We ran ωB97X-D3(BJ) on gaseous V(O)Et3⁻ (doublet, anion of: triethyloxovanadium) and found that its charge on the V atom from Hirshfeld population analysis (HPA) is 0.36 e, its charge on the O atom from Hirshfeld population analysis (HPA) is -0.45 e, its least positive Hirshfeld charge on one ethyl ligand is -0.31 e, its most positive Hirshfeld charge on one ethyl ligand is -0.29 e, its Hirshfeld spin population on the V atom is 0.98 and its Hirshfeld spin population on the O atom is -0.05.